First-principles data

[r²SCAN on PBEsol geometries] ZrN (Fm-3m), random substitution of zirconium by ruthenium, 12.0 defects per 100 lattice sites, i.e. 24% of the Zr sublattice: rough share of the projected density of states at the Fermi level (on Zr) = 50 %, rough share of the projected density of states at the Fermi level (on N) = 15 %, rough share of the projected density of states at the Fermi level (on Ru) = 35 %
[binary-encounter-Bethe (BEB) theory on G0W0 levels//ωB97X-D3(BJ)] gaseous Y(SiH3)Cl2, name: dichloro(silyl)yttrium (remark: not checked against measurements): total electron-impact ionization cross section at 70 eV = 16.5 Å², total electron-impact ionization cross section at 100 eV = 15.4 Å², total electron-impact ionization cross section at 200 eV = 11.6 Å², total electron-impact ionization cross section at 500 eV = 6.52 Å², total electron-impact ionization cross section at 1000 eV = 3.89 Å²
[r²SCAN+rVV10 on rev-vdW-DF2 geometries] bare Re(0001), ordered monolayer of the thiol C4H10S (R-SH → RS* + ½ H2, R = butyl), 4.36 molecules per nm², 2 per cell (remark: this kind of calculation missed its lab check; such changes were mostly too negative): change in work function on coating = -1.81 eV
[transition-state theory with Eckart tunneling on PW6B95-D3(BJ)//ωB97X-D3(BJ)] gas-phase reaction MoH2Cp2 + Si(CH3)(OSiH3)3 → MoH2(CH3)Cp + Si(OSiH3)3(cyclo[CHCHCHCHCH]), second reactant: a molecular model of a methyl; surface modeled: a low-k organosilicate (remark: not checked against measurements): log10 of the rate constant in cm³ molecule⁻¹ s⁻¹ (100 °C, high-pressure limit) = -61.6, log10 of the rate constant in cm³ molecule⁻¹ s⁻¹ (200 °C, high-pressure limit) = -52.1, log10 of the rate constant in cm³ molecule⁻¹ s⁻¹ (300 °C, high-pressure limit) = -45.8, log10 of the rate constant in cm³ molecule⁻¹ s⁻¹ (400 °C, high-pressure limit) = -41.5
[LDA on r²SCAN+rVV10 geometries] a free-standing (110) film of 6 cation layers cut from rutile (P42/mnm) TiO2, 2×1 cell, bare, doped with 2 Dy for Ti and 1 O vacancy per 38 Å² cell, dopants in the second cation layer (remark: the same calculation in r2SCAN+rVV10 missed its lab check): segregation energy from the film's middle (negative if favorable) = -0.219 eV per Dy
[binary-encounter-Bethe (BEB) theory on G0W0 levels//ωB97X-D3(BJ)] gaseous S2F2, name: disulfur difluoride (remark: not checked against measurements): total electron-impact ionization cross section at 12 eV = 0.175 Å², total electron-impact ionization cross section at 15 eV = 0.852 Å², total electron-impact ionization cross section at 20 eV = 2.38 Å², total electron-impact ionization cross section at 30 eV = 5.06 Å², total electron-impact ionization cross section at 50 eV = 7.62 Å², total electron-impact ionization cross section at 70 eV = 8.43 Å²
[CCSD(T)//ωB97X-D3(BJ)] the gas-phase dissociative ionization e⁻ + SeCl(NiPr2) → SeCl + NiPr2⁺ (rearranged) + 2 e⁻ (remark: not checked against measurements): thermochemical threshold energy at 0 K = 7.07 eV
[r²SCAN-D4/SMD//B3LYP-D4] NH3-assisted H2O2 oxidation of the Si-Si bond of the Si model cluster SiH2F-SiH3 in aqueous solution, microsolvated by 3 additional waters, 1 M etchant with its components preassociated, oxidation via a stepwise route (remark: this method missed its lab check): Gibbs energy barrier at 25 °C (largest rise from the reactants or any minimum reached first) = 19.0 kJ/mol, log10 of the Eyring rate per bond in s⁻¹ (25 °C, 1 mol/L of preassociated etchant) = 9.5